Simulation summary

## GaLaSn (space group Cmcm), treated as non-magnetic
r²SCAN+rVV10 results
energy of formation: -0.55 eV/atom

## C11b PdTi₂(110)
RPBE results
adsorption energy of C by RPBE: 0.11 eV

## Tm2Te5 (space group Cmcm)
r²SCAN+D4 results
shear modulus: 25 GPa
Young's modulus: 63 GPa

## Zr2TiRh3 (space group Immm)
DFT-r2SCAN results
volume: 17.0 Å³/atom